Compound  Space group  System  Method  Remark  Result
diamond cubic Si  Fd-3m  Au on Si's site next to Sn on Si's site, net spin 1 μB at charge 0 and 0 μB at charge -1  HSE06  such values missed their lab check  reorganization energy in charge state 0, from the optimized geometry of charge state -1 0.14 eV; Huang–Rhys factor S for relaxation in charge state 0 from the geometry of charge state -1 10; accepting-mode phonon energy ħΩ for charge state 0, along the 0/-1 configuration coordinate 14 meV; reorganization energy in charge state -1, from the optimized geometry of charge state 0 0.14 eV; Huang–Rhys factor S for relaxation in charge state -1 from the geometry of charge state 0 10; accepting-mode phonon energy ħΩ for charge state -1, along the 0/-1 configuration coordinate 14 meV
monoclinic Ga₂O₃  -  point defect Nb_Ga, charge +1, spin 1/2, on the Ga site with 6 O at a mean 2.00 Å, about Cs symmetry, nucleus: Ga with 6 O at 1.92 to 2.08 Å, 3.12 Å from the atom with the most spin, mean of 2 alike  DD-PBE0 on HSE06 geometries  -  ⁶⁹Ga quadrupolar coupling constant CQ 8.46 MHz; atomic spin population (Voronoi partitioning) 0.012 electrons
wurtzite GaN  -  (S_N–Mn_Ga) defect complex, charge 0, spin 5/2, about Cs symmetry, nucleus: Ga with 4 N at 1.90 to 1.96 Å, 3.22 Å from the atom with the most spin, mean of 2 alike  HSE06  the isotropic part lacks core polarization  gallium-69 contact hyperfine constant 11.7 MHz; ⁶⁹Ga anisotropic hyperfine parameter b (A∥ = a + 2b) 0.70 MHz
Pt₂Si  I4/mmm  isolated 0.66 nm thick (101) slab, 6 atomic layers, both faces Pt-terminated and cut 0.82 Å above the next Si layer, 300 K, current along [010]  r2SCAN  not checked against measurements  conductance per unit width in the ballistic limit (Fermi energy shifted by -0.2 eV) 4.04 G₀/nm; conductance per unit width in the ballistic limit (Fermi energy shifted by -0.1 eV) 4.09 G₀/nm; conductance per unit width in the ballistic limit (Fermi energy shifted by +0.1 eV) 4.28 G₀/nm; conductance per unit width in the ballistic limit (Fermi energy shifted by +0.2 eV) 4.83 G₀/nm